| Compound | Space group | Case | Functional | Remark | Largest spin moment on one atom [μB] |
|---|---|---|---|---|---|
| calcium fluoride (CaF$_{2}$) | Fm$\bar{3}$m | W incorporated on the Ca sublattice, 1 in 8 | DFT (PBEsol) | doubtful: two programs disagree under PBEsol | 2.240 |
| scheelite HfGeO$_{4}$ | - | Ru incorporated on the Hf sublattice, 25% Ru | hybrid DFT (HSE06) | doubtful: differences from other cells or methods may come from unequal k-meshes, smearings or other settings | 1.393 |